Computed values

formula & symmetry & case & functional & remark & result \\
\hline
Al$_{2}$NP & R3m & under biaxial strain of -2.4% in the (0001) plane & DFT (PBEsol) & - & energy relative to the unstrained cell 12.66 meV/atom; mean in-plane stress, positive in tension -5.224 GPa \\
2H-tungsten diselenide & - & uniaxial [0001] strain of -1.2% & optB88-vdW & - & energy relative to the unstrained cell 0.473 meV/atom; uniaxial stress, positive in tension -0.601 GPa \\
barium gallium tantalum oxide Ba$_{2}$GaTaO$_{6}$ & P4/mmm & +2.4% (100) biaxial strain, out-of-plane dimension fixed & DFT (r2SCAN) & - & energy relative to the unstrained cell 16.31 meV/atom; mean in-plane stress, positive in tension 7.661 GPa \\
MgCdTe2 & P-4m2 & +2.4% uniaxial strain along [001] & DFT (PBE) & doubtful: it includes the strain energy of another functional's geometry & energy relative to the unstrained cell -0.210 meV/atom \\
ordered LiCl$_{0.75}$Br$_{0.25}$ & Cmmm & uniaxial [100] strain of -1% & PET-OMAD-S (machine-learned potential) & - & energy relative to the unstrained cell 0.298 meV/atom; uniaxial stress, positive in tension -0.559 GPa \\
CdZn3S4 & Pm & -1.6% biaxial strain in the (100) plane & Stillinger-Weber (force field) & - & energy relative to the unstrained cell 4.814 meV/atom; mean in-plane stress, positive in tension -2.310 GPa \\
ordered In0.5Ga0.25Al0.25Sb0.25As0.75 & Cm, No. 8 & -4.5% axial strain along [100] at fixed cross-section & DFT (PBEsol) & - & energy relative to the unstrained cell 20.34 meV/atom; uniaxial stress, positive in tension -5.249 GPa \\
ordered Ge$_{0.5}$Si$_{2.5}$N$_{4}$ & I$\bar{4}$ & uniaxial [110] strain of -1% & GFN1-xTB (tight binding) & - & energy relative to the unstrained cell 0.923 meV/atom; uniaxial stress, positive in tension -2.760 GPa \\
Ge3Si3N8 & Imm2 & +3% biaxial strain in the (001) plane & DFT (PBEsol) & - & energy relative to the unstrained cell 22.59 meV/atom; mean in-plane stress, positive in tension 12.76 GPa \\
LiNa$_{7}$B$_{4}$O$_{10}$ & P1 & under biaxial strain of +2% in the (001) plane & DFT (PBE) & - & energy relative to the unstrained cell 1.017 meV/atom; mean in-plane stress, positive in tension 0.649 GPa \\
ordered Sn$_{0.0625}$Si$_{0.4375}$Ge$_{0.5}$ & Pm & under biaxial strain of -1% in the (100) plane & PET-OMat-S (machine-learned potential) & - & energy relative to the unstrained cell 2.218 meV/atom; mean in-plane stress, positive in tension -1.518 GPa \\
BiSbS3 & R3m & +1.5% uniaxial strain along [1-100] & MACE-MPA-0+D3(BJ) (machine-learned potential) & - & energy relative to the unstrained cell 0.861 meV/atom; uniaxial stress, positive in tension 0.741 GPa \\
rhombohedral BiFeO3 & R3c & +3.6% biaxial strain in the (0001) plane, other dimensions held & MACE-MPA-0 (machine-learned potential) & - & energy relative to the unstrained cell 30.34 meV/atom; mean in-plane stress, positive in tension 9.392 GPa \\
alpha-lithium oxide & - & +3.6% (110) biaxial strain, out-of-plane dimension fixed & PBE+D3 & - & energy relative to the unstrained cell 12.58 meV/atom; mean in-plane stress, positive in tension 6.252 GPa \\
CdZnTe2 & Pmn21 & +1% biaxial strain in the (001) plane & MACE-MPA-0 (machine-learned potential) & - & energy relative to the unstrained cell 1.639 meV/atom; mean in-plane stress, positive in tension 0.781 GPa \\
ordered PbS0.2Se0.2Te0.6 & I4mm, No. 107 & uniaxial strain ∥ [001]: -0.8% & DFT (PBE) & - & energy relative to the unstrained cell 0.456 meV/atom; uniaxial stress, positive in tension -0.592 GPa \\
Pb2AlTaO6 & P4/mmm & +0.5% biaxial strain in the (001) plane & PET-OMAD-S+D3(BJ) (machine-learned potential) & - & energy relative to the unstrained cell 0.700 meV/atom; mean in-plane stress, positive in tension 1.875 GPa \\
cadmium oxide & F$\bar{4}$3m & under biaxial strain of +1.5% in the (001) plane & WC & - & energy relative to the unstrained cell 0.669 meV/atom; mean in-plane stress, positive in tension 0.455 GPa \\
InGa2AlO6 & Cm & +1.5% biaxial strain in the (100) plane, other dimensions held & SevenNet-l3i5 (machine-learned potential) & - & energy relative to the unstrained cell 5.875 meV/atom; mean in-plane stress, positive in tension 5.246 GPa \\
ZnMgSi$_{2}$O$_{6}$ & Cm & +1.5% (100) biaxial strain, out-of-plane dimension fixed & DFT (PBEsol) & - & energy relative to the unstrained cell 5.593 meV/atom; mean in-plane stress, positive in tension 6.134 GPa \\
ordered CdSe$_{0.5}$Te$_{0.5}$ & R3m & under biaxial strain of +3% in the (0001) plane & vdW-DF2 & - & energy relative to the unstrained cell 10.79 meV/atom; mean in-plane stress, positive in tension 1.545 GPa \\
ordered Ga$_{0.75}$Al$_{0.25}$N & Pm & under biaxial strain of -1% in the (001) plane & PET-OMat-S (machine-learned potential) & - & energy relative to the unstrained cell 2.798 meV/atom; mean in-plane stress, positive in tension -3.903 GPa \\
rhombohedral CsGeCl3 & R3m & -0.75% biaxial strain in the (0001) plane & WC & - & energy relative to the unstrained cell 0.570 meV/atom; mean in-plane stress, positive in tension -0.251 GPa \\
bismuth selenide & Pnma & under biaxial strain of -2.4% in the (010) plane & GFN1-xTB (tight binding) & - & energy relative to the unstrained cell 9.085 meV/atom; mean in-plane stress, positive in tension -2.468 GPa \\